Relaxed structures from a DFT study of a neutral Al atom on Si's site in clean Si(001)-2×1, strained by −1.5% in its plane

They can include metastable forms and reference structures, such as a clean host or a free molecule. Learned potentials proposed many of the starting structures, and made any amorphous part.

A slab (AlH32Si223, net moment 1 μB), relaxed in r2SCAN+rVV10 with the first 64 atoms held:
256
Lattice="15.1441 0 0 0 15.1441 0 0 0 32.5" pbc="T T F"
H 1.122 1.893 6
H 2.664 1.893 6
H 4.908 1.893 6
H 6.45 1.893 6
H 8.694 1.893 6
H 10.236 1.893 6
H 12.48 1.893 6
H 14.022 1.893 6
H 1.122 5.679 6
H 2.664 5.679 6
H 4.908 5.679 6
H 6.45 5.679 6
H 8.694 5.679 6
H 10.236 5.679 6
H 12.48 5.679 6
H 14.022 5.679 6
H 1.122 9.465 6
H 2.664 9.465 6
H 4.908 9.465 6
H 6.45 9.465 6
H 8.694 9.465 6
H 10.236 9.465 6
H 12.48 9.465 6
H 14.022 9.465 6
H 1.122 13.251 6
H 2.664 13.251 6
H 4.908 13.251 6
H 6.45 13.251 6
H 8.694 13.251 6
H 10.236 13.251 6
H 12.48 13.251 6
H 14.022 13.251 6
Si 0 1.893 6.98
Si 3.786 1.893 6.98
Si 7.572 1.893 6.98
Si 11.358 1.893 6.98
Si 0 5.679 6.98
Si 3.786 5.679 6.98
Si 7.572 5.679 6.98
Si 11.358 5.679 6.98
Si 0 9.465 6.98
Si 3.786 9.465 6.98
Si 7.572 9.465 6.98
Si 11.358 9.465 6.98
Si 0 13.251 6.98
Si 3.786 13.251 6.98
Si 7.572 13.251 6.98
Si 11.358 13.251 6.98
Si 0 0 8.354
Si 3.786 0 8.354
Si 7.572 0 8.354
Si 11.358 0 8.354
Si 0 3.786 8.354
Si 3.786 3.786 8.354
Si 7.572 3.786 8.354
Si 11.358 3.786 8.354
Si 0 7.572 8.354
Si 3.786 7.572 8.354
Si 7.572 7.572 8.354
Si 11.358 7.572 8.354
Si 0 11.358 8.354
Si 3.786 11.358 8.354
Si 7.572 11.358 8.354
Si 11.358 11.358 8.354
Si 1.893 0 9.722
Si 5.679 0 9.73
Si 9.465 0 9.722
Si 13.251 0 9.73
Si 1.893 3.787 9.722
Si 5.679 3.786 9.729
Si 9.465 3.786 9.722
Si 13.251 3.786 9.729
Si 1.893 7.571 9.722
Si 5.679 7.571 9.73
Si 9.465 7.572 9.722
Si 13.251 7.571 9.73
Si 1.893 11.359 9.723
Si 5.679 11.358 9.73
Si 9.465 11.358 9.723
Si 13.251 11.358 9.73
Si 1.893 1.894 11.091
Si 5.68 1.893 11.105
Si 9.465 1.894 11.092
Si 13.25 1.893 11.106
Si 1.893 5.679 11.094
Si 5.68 5.678 11.107
Si 9.465 5.679 11.093
Si 13.25 5.679 11.107
Si 1.894 9.464 11.091
Si 5.68 9.464 11.106
Si 9.465 9.464 11.092
Si 13.25 9.464 11.106
Si 1.893 13.253 11.094
Si 5.68 13.251 11.107
Si 9.465 13.252 11.092
Si 13.25 13.251 11.107
Si 0.008 1.894 12.471
Si 3.778 1.895 12.47
Si 7.581 1.895 12.473
Si 11.349 1.894 12.473
Si 0.007 5.678 12.474
Si 3.779 5.678 12.474
Si 7.581 5.678 12.474
Si 11.349 5.679 12.475
Si 0.009 9.462 12.471
Si 3.778 9.464 12.472
Si 7.58 9.464 12.473
Si 11.349 9.463 12.474
Si 0.007 13.25 12.475
Si 3.779 13.254 12.474
Si 7.581 13.252 12.474
Si 11.349 13.252 12.474
Si 0.016 0.003 13.845
Si 3.782 0.006 13.847
Si 7.591 0.002 13.847
Si 11.347 0.002 13.847
Si 0.008 3.784 13.849
Si 3.771 3.784 13.848
Si 11.339 3.786 13.849
Si 0.015 7.57 13.848
Si 3.779 7.571 13.848
Si 7.59 7.571 13.849
Si 11.347 7.571 13.85
Si 0.009 11.353 13.845
Si 3.767 11.358 13.844
Si 7.582 11.357 13.847
Si 11.339 11.357 13.846
Si 7.583 3.786 13.85
Si 1.899 -0.001 15.241
Si 5.689 0.014 15.198
Si 13.255 0.005 15.194
Si 1.889 3.781 15.246
Si 5.676 3.787 15.198
Si 13.245 3.785 15.197
Si 1.898 7.568 15.246
Si 5.686 7.573 15.197
Si 13.254 7.569 15.198
Si 1.888 11.351 15.247
Si 5.671 11.363 15.189
Si 9.46 11.355 15.249
Si 13.246 11.351 15.191
Si 9.47 0.006 15.251
Si 9.461 3.787 15.253
Si 9.469 7.57 15.252
Si 13.258 13.249 16.545
Si 5.676 13.26 16.548
Si 1.897 1.887 16.631
Si 5.697 1.903 16.575
Si 9.466 1.897 16.643
Si 13.244 1.895 16.565
Si 1.893 5.674 16.629
Si 5.683 5.679 16.562
Si 9.464 5.678 16.641
Si 13.245 5.676 16.563
Si 1.889 9.457 16.635
Si 5.677 9.472 16.552
Si 9.463 9.463 16.637
Si 13.24 9.462 16.562
Si 1.895 13.249 16.623
Si 9.466 13.252 16.627
Si 3.83 1.891 17.968
Si 7.551 1.919 18.003
Si 11.392 1.903 17.987
Si 15.106 1.877 17.964
Si 3.823 5.676 17.966
Si 7.533 5.682 17.979
Si 11.394 5.675 17.98
Si 15.106 5.666 17.965
Si 15.097 9.45 17.968
Si 3.825 9.463 17.966
Si 7.526 9.473 17.968
Si 11.389 9.45 17.982
Si 11.405 13.245 17.951
Si 15.112 13.243 17.959
Si 3.822 13.254 17.961
Si 7.528 13.269 17.955
Si 7.503 0.005 19.35
Si 3.873 3.784 19.34
Si 15.113 3.768 19.334
Si 3.814 7.568 19.341
Si 7.487 7.581 19.339
Si 15.045 7.553 19.342
Si 15.112 11.349 19.329
Si 3.862 11.361 19.333
Si 7.53 11.381 19.325
Si 11.438 11.361 19.333
Si 3.828 15.142 19.343
Si 11.408 15.13 19.329
Si 15.069 15.129 19.341
Si 7.582 3.817 19.394
Si 11.421 3.797 19.374
Si 11.356 7.559 19.366
Si 1.922 3.77 20.591
Si 1.854 7.574 20.589
Si 9.399 7.57 20.627
Si 1.918 11.352 20.594
Si 9.483 11.425 20.577
Si 1.872 15.141 20.599
Si 9.464 15.142 20.592
Si 9.518 3.868 20.702
Si 5.713 3.777 20.826
Si 13.288 3.756 20.821
Si 13.203 7.541 20.832
Si 5.648 7.567 20.825
Si 13.285 11.347 20.81
Si 5.703 11.372 20.812
Si 5.657 15.142 20.829
Si 13.228 15.118 20.824
Si 9.482 1.895 21.899
Si 1.876 5.672 21.918
Si 9.469 9.517 21.857
Si 1.897 13.245 21.943
Si 1.9 1.887 21.959
Si 1.884 9.461 21.952
Si 9.477 13.277 21.977
Si 5.686 1.891 22.242
Si 13.261 1.863 22.235
Si 13.288 5.634 22.248
Si 5.607 5.666 22.239
Si 13.262 9.45 22.211
Si 5.644 9.473 22.212
Si 13.254 13.224 22.242
Si 5.684 13.25 22.247
Al 9.421 5.794 22.28
Si 7.716 1.795 23.439
Si 7.67 9.452 23.402
Si 11.232 9.504 23.389
Si 0.103 1.754 23.512
Si 11.248 1.897 23.464
Si 3.695 2.007 23.514
Si 3.626 5.56 23.485
Si 0.128 5.767 23.49
Si 0.09 9.335 23.507
Si 3.674 9.584 23.511
Si 11.279 13.048 23.537
Si 3.683 13.14 23.499
Si 0.109 13.341 23.496
Si 7.673 13.392 23.529
Si 11.489 5.411 23.748
Si 7.359 5.662 23.803
Si 2.797 0.001 24.247
Si 0.996 3.757 24.25
Si 10.62 7.418 24.241
Si 2.775 7.577 24.238
Si 0.991 11.336 24.245
Si 8.604 11.395 24.246
Si 10.361 15.045 24.24
Si 8.536 3.804 24.272
Si 8.332 7.565 24.616
Si 8.154 0.042 25.004
Si 10.761 3.614 25.049
Si 3.205 3.787 25.007
Si 0.568 7.551 24.997
Si 10.81 11.231 24.991
Si 3.202 11.363 25.006
Si 0.586 15.117 25.003

A slab (AlH32Si223, net moment 0.6 μB), relaxed in r2SCAN+rVV10 with the first 64 atoms held:
256
Lattice="15.1441 0 0 0 15.1441 0 0 0 32.5" pbc="T T F"
H 1.122 1.893 6
H 2.664 1.893 6
H 4.908 1.893 6
H 6.45 1.893 6
H 8.694 1.893 6
H 10.236 1.893 6
H 12.48 1.893 6
H 14.022 1.893 6
H 1.122 5.679 6
H 2.664 5.679 6
H 4.908 5.679 6
H 6.45 5.679 6
H 8.694 5.679 6
H 10.236 5.679 6
H 12.48 5.679 6
H 14.022 5.679 6
H 1.122 9.465 6
H 2.664 9.465 6
H 4.908 9.465 6
H 6.45 9.465 6
H 8.694 9.465 6
H 10.236 9.465 6
H 12.48 9.465 6
H 14.022 9.465 6
H 1.122 13.251 6
H 2.664 13.251 6
H 4.908 13.251 6
H 6.45 13.251 6
H 8.694 13.251 6
H 10.236 13.251 6
H 12.48 13.251 6
H 14.022 13.251 6
Si 0 1.893 6.98
Si 3.786 1.893 6.98
Si 7.572 1.893 6.98
Si 11.358 1.893 6.98
Si 0 5.679 6.98
Si 3.786 5.679 6.98
Si 7.572 5.679 6.98
Si 11.358 5.679 6.98
Si 0 9.465 6.98
Si 3.786 9.465 6.98
Si 7.572 9.465 6.98
Si 11.358 9.465 6.98
Si 0 13.251 6.98
Si 3.786 13.251 6.98
Si 7.572 13.251 6.98
Si 11.358 13.251 6.98
Si 0 0 8.354
Si 3.786 0 8.354
Si 7.572 0 8.354
Si 11.358 0 8.354
Si 0 3.786 8.354
Si 3.786 3.786 8.354
Si 7.572 3.786 8.354
Si 11.358 3.786 8.354
Si 0 7.572 8.354
Si 3.786 7.572 8.354
Si 7.572 7.572 8.354
Si 11.358 7.572 8.354
Si 0 11.358 8.354
Si 3.786 11.358 8.354
Si 7.572 11.358 8.354
Si 11.358 11.358 8.354
Si 1.893 0 9.723
Si 5.679 0 9.729
Si 9.465 0 9.723
Si 13.251 0 9.726
Si 1.893 3.786 9.723
Si 5.679 3.786 9.73
Si 9.465 3.785 9.723
Si 13.251 3.785 9.73
Si 1.893 7.572 9.723
Si 5.679 7.572 9.73
Si 9.465 7.572 9.723
Si 13.251 7.572 9.729
Si 1.893 11.359 9.723
Si 5.679 11.358 9.73
Si 9.465 11.358 9.723
Si 13.251 11.358 9.73
Si 1.894 1.892 11.094
Si 5.679 1.892 11.107
Si 9.465 1.892 11.094
Si 13.252 1.889 11.103
Si 1.894 5.679 11.094
Si 5.679 5.679 11.107
Si 9.465 5.679 11.094
Si 13.251 5.679 11.106
Si 1.893 9.465 11.094
Si 5.678 9.465 11.107
Si 9.464 9.465 11.094
Si 13.251 9.465 11.106
Si 1.893 13.252 11.094
Si 5.678 13.252 11.106
Si 9.464 13.252 11.094
Si 13.25 13.254 11.103
Si 0.006 1.889 12.472
Si 3.779 1.893 12.475
Si 7.579 1.891 12.475
Si 11.353 1.889 12.471
Si 0.007 5.678 12.475
Si 3.779 5.68 12.476
Si 7.58 5.678 12.476
Si 11.351 5.679 12.474
Si 0.007 9.464 12.475
Si 3.778 9.465 12.476
Si 7.579 9.464 12.476
Si 11.35 9.465 12.475
Si 0.005 13.254 12.472
Si 3.779 13.253 12.475
Si 7.578 13.251 12.475
Si 11.352 13.255 12.472
Si 0.015 3.781 13.845
Si 3.78 3.786 13.85
Si 7.589 3.784 13.85
Si 11.355 3.781 13.842
Si 0.009 7.571 13.85
Si 11.34 7.572 13.85
Si 0.011 11.362 13.844
Si 3.777 11.36 13.849
Si 7.586 11.358 13.85
Si 11.352 11.363 13.843
Si 0.009 -0.001 13.853
Si 3.77 0.001 13.853
Si 7.578 -0.001 13.853
Si 11.339 0 13.853
Si 3.77 7.573 13.852
Si 7.58 7.571 13.851
Si 5.674 0 15.206
Si 13.245 -0.001 15.201
Si 1.895 3.781 15.242
Si 5.685 3.789 15.203
Si 9.478 3.778 15.239
Si 13.257 3.786 15.199
Si 5.674 7.572 15.204
Si 13.246 7.571 15.201
Si 1.891 11.365 15.241
Si 5.682 11.355 15.202
Si 9.474 11.363 15.241
Si 13.254 11.356 15.199
Si 1.889 0.001 15.255
Si 1.888 7.572 15.253
Si 9.46 7.571 15.252
Si 9.456 15.142 15.255
Si 1.898 1.896 16.638
Si 5.678 1.897 16.57
Si 9.459 1.894 16.637
Si 13.25 1.894 16.565
Si 1.893 5.669 16.626
Si 5.681 5.68 16.571
Si 9.472 5.664 16.622
Si 13.254 5.679 16.567
Si 1.887 9.477 16.622
Si 5.677 9.465 16.571
Si 9.467 9.475 16.623
Si 13.25 9.463 16.567
Si 1.896 13.25 16.638
Si 5.676 13.248 16.569
Si 9.457 13.247 16.639
Si 13.247 13.248 16.564
Si 3.825 1.899 17.985
Si 7.531 1.901 17.985
Si 11.39 1.893 17.972
Si 15.109 1.899 17.971
Si 3.812 5.684 17.971
Si 7.554 5.678 17.965
Si 11.395 5.68 17.975
Si 15.113 5.682 17.977
Si 3.806 9.462 17.967
Si 7.549 9.464 17.967
Si 11.391 9.458 17.976
Si 15.11 9.463 17.976
Si 3.824 13.247 17.985
Si 7.528 13.242 17.985
Si 11.389 13.246 17.973
Si 15.107 13.247 17.971
Si 15.112 0.001 19.335
Si 11.386 3.786 19.348
Si 3.851 7.576 19.326
Si 7.57 7.57 19.316
Si 11.382 11.352 19.348
Si 15.063 11.355 19.349
Si 11.431 15.142 19.344
Si 3.869 0.001 19.356
Si 7.526 0 19.35
Si 3.829 3.797 19.358
Si 7.481 3.797 19.362
Si 15.066 3.79 19.351
Si 11.448 7.569 19.359
Si 15.116 7.572 19.358
Si 3.824 11.348 19.356
Si 7.476 11.346 19.361
Si 1.915 0.002 20.602
Si 1.87 3.792 20.609
Si 9.433 3.788 20.611
Si 1.93 7.575 20.607
Si 9.497 7.566 20.6
Si 9.428 11.347 20.612
Si 1.866 11.355 20.608
Si 9.483 15.142 20.603
Si 13.281 0 20.811
Si 13.218 3.785 20.827
Si 13.289 7.57 20.83
Si 13.215 11.355 20.826
Si 5.706 0 20.851
Si 5.646 3.784 20.866
Al 5.726 7.571 20.887
Si 5.642 11.357 20.865
Si 1.887 1.895 21.952
Si 9.459 1.89 21.955
Si 1.911 5.682 21.97
Si 9.455 5.679 21.97
Si 1.907 9.466 21.971
Si 9.452 9.454 21.969
Si 9.458 13.247 21.952
Si 1.885 13.253 21.95
Si 13.248 1.885 22.228
Si 13.255 5.678 22.241
Si 13.254 9.462 22.24
Si 13.248 13.257 22.226
Si 5.674 1.888 22.258
Si 5.69 5.625 22.335
Si 5.681 9.519 22.336
Si 5.669 13.255 22.255
Si 3.668 1.788 23.515
Si 11.261 1.777 23.491
Si 0.089 1.996 23.497
Si 7.675 2.002 23.523
Si 0.102 5.562 23.505
Si 11.265 5.789 23.509
Si 11.265 9.354 23.507
Si 0.099 9.579 23.508
Si 0.087 13.143 23.498
Si 7.672 13.138 23.517
Si 3.665 13.355 23.514
Si 11.26 13.37 23.488
Si 7.685 5.535 23.562
Si 3.691 5.753 23.558
Si 3.685 9.391 23.562
Si 7.679 9.59 23.559
Si 0.982 15.141 24.247
Si 8.574 15.141 24.242
Si 2.747 3.774 24.287
Si 10.398 3.779 24.26
Si 0.975 7.57 24.258
Si 8.562 7.565 24.266
Si 2.74 11.37 24.286
Si 10.403 11.366 24.254
Si 10.785 -0.001 24.992
Si 0.529 3.771 25.005
Si 8.206 3.76 25.037
Si 3.181 7.57 24.996
Si 10.782 7.571 24.991
Si 0.522 11.37 25.009
Si 8.207 11.375 25.02
Si 3.19 15.143 25.004

A slab (AlH32Si223, net moment 0.8 μB), relaxed in r2SCAN+rVV10 with the first 64 atoms held:
256
Lattice="15.1441 0 0 0 15.1441 0 0 0 32.5" pbc="T T F"
H 1.122 1.893 6
H 2.664 1.893 6
H 4.908 1.893 6
H 6.45 1.893 6
H 8.694 1.893 6
H 10.236 1.893 6
H 12.48 1.893 6
H 14.022 1.893 6
H 1.122 5.679 6
H 2.664 5.679 6
H 4.908 5.679 6
H 6.45 5.679 6
H 8.694 5.679 6
H 10.236 5.679 6
H 12.48 5.679 6
H 14.022 5.679 6
H 1.122 9.465 6
H 2.664 9.465 6
H 4.908 9.465 6
H 6.45 9.465 6
H 8.694 9.465 6
H 10.236 9.465 6
H 12.48 9.465 6
H 14.022 9.465 6
H 1.122 13.251 6
H 2.664 13.251 6
H 4.908 13.251 6
H 6.45 13.251 6
H 8.694 13.251 6
H 10.236 13.251 6
H 12.48 13.251 6
H 14.022 13.251 6
Si 0 1.893 6.98
Si 3.786 1.893 6.98
Si 7.572 1.893 6.98
Si 11.358 1.893 6.98
Si 0 5.679 6.98
Si 3.786 5.679 6.98
Si 7.572 5.679 6.98
Si 11.358 5.679 6.98
Si 0 9.465 6.98
Si 3.786 9.465 6.98
Si 7.572 9.465 6.98
Si 11.358 9.465 6.98
Si 0 13.251 6.98
Si 3.786 13.251 6.98
Si 7.572 13.251 6.98
Si 11.358 13.251 6.98
Si 0 0 8.354
Si 3.786 0 8.354
Si 7.572 0 8.354
Si 11.358 0 8.354
Si 0 3.786 8.354
Si 3.786 3.786 8.354
Si 7.572 3.786 8.354
Si 11.358 3.786 8.354
Si 0 7.572 8.354
Si 3.786 7.572 8.354
Si 7.572 7.572 8.354
Si 11.358 7.572 8.354
Si 0 11.358 8.354
Si 3.786 11.358 8.354
Si 7.572 11.358 8.354
Si 11.358 11.358 8.354
Si 1.893 0 9.723
Si 5.679 0 9.729
Si 9.465 0 9.723
Si 13.251 0 9.726
Si 1.893 3.786 9.723
Si 5.679 3.786 9.73
Si 9.465 3.786 9.723
Si 13.251 3.786 9.73
Si 1.893 7.572 9.723
Si 5.679 7.572 9.73
Si 9.465 7.572 9.723
Si 13.251 7.572 9.729
Si 1.893 11.359 9.723
Si 5.679 11.358 9.73
Si 9.465 11.359 9.723
Si 13.251 11.359 9.73
Si 1.894 1.892 11.094
Si 5.68 1.892 11.106
Si 9.465 1.892 11.094
Si 13.252 1.89 11.103
Si 1.894 5.679 11.094
Si 5.68 5.679 11.107
Si 9.465 5.679 11.094
Si 13.252 5.679 11.106
Si 1.893 9.466 11.094
Si 5.679 9.465 11.107
Si 9.465 9.466 11.094
Si 13.251 9.465 11.106
Si 1.894 13.252 11.094
Si 5.679 13.252 11.106
Si 9.465 13.252 11.094
Si 13.251 13.255 11.103
Si 0.006 1.89 12.472
Si 3.78 1.893 12.475
Si 7.579 1.891 12.476
Si 11.353 1.89 12.472
Si 0.008 5.68 12.475
Si 3.779 5.681 12.476
Si 7.58 5.679 12.476
Si 11.351 5.68 12.475
Si 0.007 9.466 12.474
Si 3.778 9.466 12.475
Si 7.579 9.464 12.475
Si 11.351 9.466 12.475
Si 0.005 13.256 12.471
Si 3.779 13.253 12.475
Si 7.579 13.251 12.475
Si 11.352 13.256 12.472
Si 0.006 3.782 13.843
Si 3.772 3.786 13.849
Si 7.581 3.784 13.849
Si 11.347 3.782 13.843
Si 0.018 7.573 13.85
Si 11.35 7.574 13.85
Si 0.004 11.363 13.842
Si 3.77 11.36 13.849
Si 7.579 11.358 13.849
Si 11.344 11.363 13.845
Si 0.02 0 13.853
Si 3.781 0.001 13.852
Si 7.589 -0.001 13.853
Si 11.35 0.001 13.853
Si 3.779 7.574 13.851
Si 7.589 7.572 13.851
Si 5.685 0 15.205
Si 13.259 0.002 15.201
Si 1.884 3.781 15.24
Si 5.676 3.79 15.202
Si 9.467 3.78 15.24
Si 13.248 3.789 15.199
Si 5.684 7.573 15.204
Si 13.257 7.574 15.201
Si 1.882 11.366 15.239
Si 5.673 11.355 15.203
Si 9.463 11.364 15.241
Si 13.246 11.359 15.199
Si 1.903 0.002 15.255
Si 9.47 0 15.254
Si 1.899 7.574 15.252
Si 9.47 7.574 15.252
Si 1.902 1.897 16.639
Si 5.683 1.896 16.567
Si 9.463 1.895 16.637
Si 13.256 1.897 16.565
Si 1.891 5.669 16.622
Si 5.681 5.68 16.569
Si 9.472 5.668 16.621
Si 13.253 5.682 16.567
Si 1.887 9.48 16.623
Si 5.678 9.464 16.572
Si 9.466 9.476 16.626
Si 13.249 9.467 16.567
Si 5.681 13.247 16.569
Si 9.462 13.248 16.637
Si 1.901 13.25 16.637
Si 13.254 13.251 16.564
Si 3.831 1.902 17.985
Si 7.535 1.898 17.983
Si 11.396 1.899 17.971
Si 15.115 1.899 17.974
Si 3.808 5.681 17.965
Si 7.552 5.685 17.965
Si 11.393 5.684 17.975
Si 15.112 5.687 17.976
Si 3.805 9.467 17.967
Si 7.547 9.463 17.972
Si 11.39 9.465 17.976
Si 15.109 9.466 17.974
Si 3.828 13.243 17.984
Si 7.534 13.246 17.983
Si 11.395 13.247 17.97
Si 15.113 13.253 17.972
Si 3.833 0.001 19.35
Si 11.391 0 19.334
Si 15.073 0.004 19.343
Si 11.44 3.791 19.348
Si 15.12 3.794 19.349
Si 3.792 7.572 19.317
Si 7.51 7.569 19.325
Si 15.118 11.359 19.348
Si 7.492 -0.001 19.355
Si 3.883 3.799 19.359
Si 7.536 3.797 19.352
Si 11.387 7.575 19.357
Si 15.056 7.577 19.359
Si 3.88 11.348 19.363
Si 7.532 11.35 19.359
Si 11.437 11.357 19.351
Si 1.877 0.002 20.601
Si 9.444 0 20.603
Si 1.932 3.799 20.613
Si 9.492 3.793 20.607
Si 1.862 7.582 20.601
Si 9.43 7.573 20.608
Si 1.927 11.359 20.611
Si 9.491 11.356 20.611
Si 5.655 0 20.849
Si 13.222 0.002 20.811
Si 13.287 3.79 20.825
Si 13.214 7.577 20.828
Si 13.285 11.362 20.825
Si 5.718 3.789 20.861
Al 5.634 7.581 20.887
Si 5.715 11.363 20.867
Si 9.474 1.895 21.947
Si 1.898 1.899 21.951
Si 1.909 5.692 21.97
Si 9.454 5.68 21.97
Si 1.911 9.467 21.971
Si 9.448 9.465 21.97
Si 1.901 13.257 21.956
Si 9.473 13.252 21.956
Si 13.251 1.889 22.224
Si 13.245 5.685 22.238
Si 13.247 9.47 22.24
Si 13.256 13.262 22.228
Si 5.694 1.89 22.251
Si 5.688 5.625 22.332
Si 5.675 9.522 22.338
Si 5.686 13.258 22.259
Si 0.094 1.771 23.487
Si 7.697 1.798 23.511
Si 3.691 2.004 23.509
Si 11.269 2.003 23.497
Si 11.258 5.564 23.51
Si 0.089 5.789 23.504
Si 0.094 9.365 23.504
Si 11.258 9.582 23.506
Si 3.684 13.144 23.525
Si 11.274 13.149 23.5
Si 0.1 13.371 23.493
Si 7.691 13.365 23.519
Si 3.692 5.57 23.552
Si 7.679 5.767 23.564
Si 7.673 9.401 23.562
Si 3.679 9.624 23.564
Si 2.783 0.004 24.242
Si 10.377 0.004 24.248
Si 0.945 3.777 24.25
Si 8.618 3.784 24.286
Si 2.81 7.593 24.265
Si 10.384 7.574 24.261
Si 0.966 11.372 24.262
Si 8.614 11.379 24.291
Si 0.572 0.003 24.998
Si 8.169 0.011 25.004
Si 3.148 3.775 24.99
Si 10.836 3.774 25.015
Si 0.586 7.577 24.971
Si 8.179 7.583 25.005
Si 3.155 11.392 25.049
Si 10.834 11.374 25.005
